Calculated properties

According to r2SCAN, the P_Si-La_Zr complex in zirconium silicate (#141) (charge 0, C2v symmetry, local vibrational mode: the only one) (remark: its lab check passed, but had no case like this; may lie within the host's longitudinal optical band) has a harmonic frequency ω of 1130 cm^-1.
At the r2SCAN+rVV10 level, a loss peak (mostly the O-H stretch of weakly hydrogen-bonded OH bonded to Si; the higher in wavenumber of 2 such) in the infrared difference spectrum (after less before, reacting groups only, field normal to the surface, 20 cm-1 line width) of the step O-H* + Hf(OMe)4 → O-Hf(OMe)3* + MeOH on α-cristobalite SiO2(101) with 4.9 single silanols per nm² (1.6 nm² cell) (remark: such values missed their lab check in r2SCAN+rVV10; the product may have lower forms) shows a harmonic frequency ω of 3773 cm^-1.
At the r2SCAN level, Na on Zn's site next to interstitial Li in wurtzite ZnO (P63mc) (charge 0, Cs symmetry, local vibrational mode: the 2nd highest of 2) (remark: its lab check passed, but had no case like this; the structure may be metastable in r2SCAN; may lie within the host's longitudinal optical band) shows a harmonic frequency ω of 602 cm^-1 and a vibrational frequency in the harmonic approximation with lithium-6 rather than lithium-7 in the defect centre of 613 cm^-1.
According to rev-vdW-DF2, the band of the Al-O stretch of OH bonded to Al, Ga and In (mixed with the Ga-O stretch of O bonded to Al, Ga and In; 2 modes per cell) at the reacting site after the step O-H* + O-AlMe2* → (O)2AlMe* + CH4 (earlier: AlMe3 monomer binds at O-H and loses Me as CH4) on amorphous InGaZnO4 with 6.9 OH per nm² (1.2 nm² cell) (remark: such values missed their lab check in r2SCAN+rVV10; one small patch, and a learned potential made the glass; the product may have lower forms) has an intensity-weighted mean harmonic frequency of 572 cm^-1.
According to rev-vdW-DF2, the band of the antisymmetric deformation of CH3 bonded to Mo and Si (mixed with the umbrella of CH3 bonded to Mo and Si; the lower in wavenumber of 2 such; 2 modes per cell) at the reacting site before the step F* + SiMe3* → SiMe3F (earlier: SiMe3F dissociates at its bond to F) on clean Mo(110) (in-plane cell area of 1.1 nm²) (remark: such values missed their lab check in r2SCAN+rVV10) has an intensity-weighted mean harmonic frequency of 1271 cm^-1.
At the PBEsol level, the band of the O-C stretch of CH3 bonded to O (mixed with the C-C stretch of CH2 bonded to C and Si; 3 modes per cell) at the reacting site after the step Si-H* + Si(nPr)(OMe)3 → Si-Si(nPr)(OMe)2* + MeOH on H-saturated Si(100)-2×1 (two H per dimer, one on each Si) (in-plane cell area of 1.2 nm²) (remark: the product may have lower forms) shows an intensity-weighted mean harmonic frequency of 1077 cm^-1.
According to r2SCAN, the V_W-P_Se complex in 2H-tungsten diselenide (2H polytype, at the measured lattice, charge -2, C1 but nearly Cs symmetry, local vibrational mode: the highest of 2) (remark: the ground state's spin is unsure; may depend on the cell's size and k-points) has a harmonic frequency ω of 399 cm^-1.
At the RPBE at r2SCAN's lattice level, the P_In-Cd_In complex in indium phosphide (charge +1, Cs symmetry, local vibrational mode: the 2nd highest of 9 found about its light atoms) (remark: further local modes may be missing) shows a harmonic wavenumber for a supercell of 64 lattice sites with single-k-point sampling of 378 cm^-1.
According to HSE06 at r2SCAN's lattice, the S_C-P_Si complex in 4H-silicon carbide (4H polytype, charge +1, Cs symmetry, local vibrational mode: the 3rd highest of 3, mostly of atoms other than the defect's P, in a phonon gap) (remark: its lab check passed, but had no case like this) has a harmonic frequency ω of 692 cm^-1.
According to PBEsol at r2SCAN's lattice, the H_i-Ta_Zr complex in monoclinic zirconia (charge -1, C1 symmetry, local vibrational mode: the 3rd highest of 3) has a harmonic frequency ω of 957 cm^-1.
At the r2SCAN+rVV10 level, the band of the rock of CH3 bonded to Si (mixed with the antisymmetric Si-C stretch of CH3 bonded to Si; the 3rd highest in wavenumber of 3 such; one mode per cell) at the reacting site after the step N-H* + SiMe3(NMe2) → N-SiMe3* + HNMe2 on AlN(10-10), with one NH2 on each top Al and one H on each top N (0.9 nm² cell) (remark: the product may have lower forms) shows a harmonic frequency ω of 664 cm^-1 and a harmonic wavenumber with deuterium substituted for hydrogen of 502 cm^-1.
According to r2SCAN+rVV10, the band of the O-H stretch of OH bonded to two Al (3 modes per cell) at the reacting site after the step O-H* + (O)2MoF4* → (O)3MoF3* + HF (earlier: MoF6 binds at O-H and loses F as HF, then the grafted group loses F as HF to another O-H) on hydroxylated α-Al2O3(0001) surface with 15.3 bridging OH groups per nm² (in-plane cell area of 1.4 nm²) (remark: such values missed their lab check in r2SCAN+rVV10; the product may have lower forms) has an intensity-weighted mean harmonic frequency of 3806 cm^-1, an anharmonic vibrational frequency in the Morse approximation of 3619 cm^-1 and a harmonic wavenumber with deuterium substituted for hydrogen of 2770 cm^-1.